## the gas-phase dissociative ionization e⁻ + TMDSO → (CH3)2SiHOSi(CH3)2 + H⁺ + 2 e⁻, parent molecule: 1,1,3,3-tetramethyldisiloxane
PBE0-D3(BJ)//ωB97X-D3(BJ) results
remark: not checked against measurements
thermochemical onset at 0 K: 17.44 eV

## gas-phase DEA reaction MoOCl + e⁻ → MoO⁻ + Cl
CCSD(T)//ωB97X-D3(BJ) results
remark: not checked against measurements; some of this molecule's thresholds have a large triples correction; a ground state's spin is unsure
thermochemical onset at 0 K: 3.51 eV

## the gas-phase dissociative ionization e⁻ + NHBr2 → NBr2 + H⁺ + 2 e⁻
PBE0-D3(BJ)//ωB97X-D3(BJ) results
remark: not checked against measurements
thermochemical onset at 0 K: 16.95 eV

## the gas-phase ion-pair formation e⁻ + Ti(NH2)3 → Ti(NH2)2⁺ + NH2⁻ + e⁻
r2SCAN-D4//ωB97X-D3(BJ) results
remark: not checked against measurements
thermochemical onset at 0 K: 9.84 eV